Calculated properties

Al5P4As (I-4m2), at 3 GPa / r2SCAN / relative volume change: -3.140 %